Simulation summary

PdAu2Cl4 (I4/m) by HSE → calculated energy gap 1.13 eV
InCrS3 (R3c) by r2SCAN+rVV10 → maximum eigenvalue of the hole effective-mass tensor 2.88 m0, separation ΔE between the top valence band and the next lower band at the hole band edge 0.10 eV, minimum energy separation to the next conduction band for states near the CBM 0.00 eV, smallest energy separation to the next band among states near the valence band maximum 0.00 eV
TlOBr (R-3m) by r2SCAN+rVV10 → calculated energy gap 0.67 eV
hexagonal LuNiP (P-6m2) by r2SCAN, from the optical spectrum → free-carrier plasma frequency ωp 4.55 eV
tetragonal NaIr2Si2 (I4/mmm) by r²SCAN → enthalpy of formation -0.68 eV atom⁻¹
tetragonal KICl4 (P4/mcc) by an independent-particle absorption spectrum (r2SCAN, shifted to HSE06's gap) → high-frequency dielectric constant ε∞ in the independent-particle approximation 3.83, Vd 10.9, polarization anisotropy of the absorption onset 0.99 eV, calculated blueshift of the optical absorption onset from the electronic band gap 0.75 eV
rhombohedral ZrHCl (R-3m) by r²SCAN → volume per atom 15.8 Å³/atom
rhombohedral Mg2BiI (R-3m) by r²SCAN → conduction-band effective mass 0.37 m0